Computed values

intermediate in the aqueous oxidation of the Si-Si bond of Si(OH)3-SiH3 (a cluster model of silicon) by HO2⁻, 3 further explicit waters, etchant at 1 mol/L, multistep oxidation; at this point: adduct by B3LYP-D4/C-PCM → Si-Si distance (bond to the leaving group) 2.372 Å
aqueous SiH-Si at a corner of a ten-atom cage cut from silicon and capped with H, as on a (111) face, before any attack on the bond shown by the dash by B3LYP-D4/C-PCM → Si-Si distance (bond to the leaving group) 2.347 Å
third transition state in the aqueous cleavage of the Si-Si bond of SiH(OSiH3)(SiH3)-SiH3 (a cluster model of silicon's native oxide) by water, 3 further explicit waters, in pure water, associative path; at this point: Si-Si breaks and 2 H transfers by B3LYP-D4/C-PCM → Si-Si distance (bond to the leaving group) 3.416 Å, magnitude of the imaginary frequency 72 cm-1
the third transition state in the aqueous oxidation of the Si-Si bond of SiH2(OH)-SiH(SiH3)2 (a cluster model of silicon) by H2O2, 3 further explicit waters, etchant at 1 mol/L, multistep oxidation; at this point: Si-O forms, Si-Si breaks, O-O breaks and H transfer by B3LYP-D4/C-PCM → Si-Si distance (bond to the leaving group) 2.482 Å, magnitude of the imaginary frequency 496 cm-1